- α-Al2O3 in R-3c, substitutional Au impurity at the Al site, charge +1, spin 1/2, about C1 symmetry, nucleus: Au with 6 O at 1.97 to 2.16 Å, part of the defect and with the most spin: DFT-HSE06 (remark: transition-metal guests' couplings missed their lab check; the orbital term is left out, and may be large) smallest-magnitude principal value of the ¹⁹⁷Au hyperfine tensor -67.3 MHz, intermediate-magnitude principal value of the ¹⁹⁷Au hyperfine tensor -124 MHz, largest-magnitude ¹⁹⁷Au hyperfine A-tensor eigenvalue -126 MHz, ¹⁹⁷Au isotropic hyperfine constant, core-polarization contribution -76.6 MHz
- O2 on fluorinated r-GeO2(110) with terminal and bridging F densities of 5.6 and 5.6 nm⁻², molecularly adsorbed at 0.93 per nm²: r2SCAN+rVV10 total Bader charge summed over the adsorbate atoms, net of nuclear charge 0.01 e, E_vac(after adsorption) − E_vac(before adsorption) -0.03 eV, absolute value of the Hirshfeld magnetic moment on the adsorbate 1.99 Bohr magnetons
- ordered AlSb0.5As0.5 in P-4m2, substitutional Ru impurity at the Al site, chemically ordered alloy: r2SCAN+rVV10 (remark: this charge state isn't settled) nearest-neighbour Ru–As distance, charge state -1 2.41 Å, off-centre displacement of the Ru atom at charge -1 0.32 Å
- (101)-oriented alpha-cristobalite SiO2 with 4.9 Q3 Si-OH surface sites per nm², band of the O-H stretch of weakly hydrogen-bonded OH bonded to Hf and Si (one mode per cell) at the reacting site after the step Si-O-H* + HfCl4 → Si-O-HfCl3* + HCl (earlier: SiCl4 binds at O-H and loses Cl as HCl, then H2O replaces the grafted group's Cl with OH, releasing HCl (three times)), supercell cross-section 1.6 nm²: rev-vdW-DF2 (remark: such values missed their lab check in r2SCAN+rVV10; the product may have lower forms) harmonic wavenumber 3453 cm-1
- clean AlN(11-20) surface, reaction B(C2H5)3(g) → B(C2H5)2* + C2H5* (dissociative adsorption; B(C2H5)2 goes to the N atom and C2H5 to the Al atom) at two bonded surface atoms (bare Al and bare N), slab area 1.07 nm² per cell: r2SCAN+rVV10 ZPE(TS) − ZPE(adsorbed reactants) -0.04 eV, change in zero-point energy from the separated reactants to the transition state -0.04 eV, zero-point vibrational energy (ZPVE) correction to the adsorption energy prior to reaction 0.00 eV, zero-point-energy change from the separated reactants to the product -0.02 eV
- bare Ru(0001), gain peak (mostly the rock of CH3 bonded to C) in the infrared difference spectrum (after less before, reacting groups only, field normal to the surface, 20 cm-1 line width) of the step AlMe2(OiPr) → AlMe(OiPr)* + Me*, 1.0 nm² cell: r2SCAN+rVV10 (remark: not checked against measurements; the product may have lower forms) integrated absorption intensity A gained per cell, as for one IR line of equal height 9.7 km/mol
- H at the Σ5 (210)[001] symmetric tilt grain boundary in fcc Ag, one solute atom per 0.75 nm²: DFT-r2SCAN (remark: this method missed its lab check) solute binding energy at the most stable site relative to an interstitial site in bulk Ag, negative if bound -0.14 eV
- substitutional germanium on an tungsten site in a-Ta40W35Si25, mean value over the sites sampled: PBEsol on r2SCAN geometries (remark: not checked against measurements; a learned potential made the glass; only 1 site gave a value; sites were chosen for an easy hop of the host's atom) E_b(solute–V_W), neighbouring pair, positive for attraction 0.31 eV, ΔE‡ for the hop into a neighboring W vacancy 1.31 eV, difference in vacancy-mediated diffusion activation energy from W self-diffusion, taken as barrier difference less vacancy binding energy -1.74 eV
- TiO2/ZrO2 superlattice (anatase structure, (001) orientation), 2/1 cation monolayers per period, unstressed, C2/c phase, axes as in the undistorted anatase cell, a ≤ b: DFT-PBEsol (remark: not checked against measurements) cell length a 3.863 Å, cell parameter along the b axis 3.863 Å, unit-cell edge length c 9.894 Å, formula unit volume V_fu 36.91 Å3, largest departure of a unit-cell angle from 90° 0.2 deg
- surface reaction Mo(NH3)P(PF3)3(ads) → Mo(NH3)(PF3)3(ads) + P(ads) on the Mo/N-terminated (001) plane of β-Mo2N: RPBE//rev-vdW-DF2 (remark: this method puts whole depositions too far uphill) reaction energy for separately adsorbed reactants and products -0.34 eV
- gas-phase dissociation NbEtCl4 → NbEtCl3 + Cl: CCSD(T)//ωB97X-D3(BJ) (remark: not checked against measurements; some of this molecule's thresholds have a large triples correction) bond dissociation energy at 0 K 3.21 eV
- amorphous In-Ga-Zn oxide (In:Ga:Zn = 2:3:1), O atom (bonded to 1 In and 2 Ga; 2.87 Å from the defect) at an O vacancy holding two H (charge +2; as one H on metal and a hydroxyl; the missing O was bonded to 1 In, 2 Ga and 1 Zn; nearest metals Ga at 1.8 Å, Ga at 2.3 Å, In at 2.4 Å, Zn at 2.8 Å and Ga at 3.4 Å): DFT-r2SCAN (remark: such values missed their lab check; a learned potential made the glass) ¹⁷O quadrupole coupling C_Q (eQV_zz/h) 6.06 MHz, quadrupolar asymmetry parameter η_Q 0.46
- Al-terminated Al3Ti(110) with subsurface interstitial Si, energetically most favourable site 2.15–5 Å into the slab, at 1.4 Si atoms per square nanometre: BEEF-vdW on rescaled rev-vdW-DF2 geometries (remark: the same calculation in rev-vdW-DF2 missed its lab check on pure metals; metastable, as a structure with a displaced host atom lies over 1 eV lower) absorption energy (Si taken from solid Si, negative if exothermic) 1.42 eV
- CHOH on Mo(110) with 10.7 preadsorbed CO per nm², cell cross-section 1.12 nm^2: rev-vdW-DF2 q_Bader(ads) -0.50 e, Δφ on adsorption -0.18 eV, maximum harmonic vibrational wavenumber of the adsorbate 2812 cm-1
- gas-phase protolysis Ru(C2H5)Cp(CO)2 + PH3 → Ru(PH2)Cp(CO)2 + C2H6: transition-state theory with Eckart tunneling on PBE0-D3(BJ)//ωB97X-D3(BJ) (remark: the same calculation in ωB97M-V missed its lab check on rates; part of the path wasn't followed, so the barrier may be higher) log10 k at 100 °C (high-pressure limit, k in cm³ molecule⁻¹ s⁻¹) -37.8, log10 k at 200 °C (high-pressure limit, k in cm³ molecule⁻¹ s⁻¹) -32.7, log10 k at 300 °C (high-pressure limit, k in cm³ molecule⁻¹ s⁻¹) -29.3, log10 k at 400 °C (high-pressure limit, k in cm³ molecule⁻¹ s⁻¹) -26.9
- amorphous Ga2O3 (a-Ga2O3), Ga atom (bonded to 4 O; 2.81 Å from the defect) at interstitial H (charge +1; as a hydroxyl; nearest metals Ga at 2.4 Å, Ga at 2.4 Å, Ga at 2.8 Å, Ga at 3.0 Å and Ga at 3.3 Å): DFT-r2SCAN (remark: not checked against measurements; a learned potential made the glass; without the cell's charged background, about 0.2 eV higher per unit of positive charge; with the core hole its sign may differ) initial-state Ga 1s core-level binding energy shift relative to the Ga average in the defect-free film 0.15 eV, initial-state Ga 1s core-level binding energy shift relative to the same atom in the defect-free structure 0.02 eV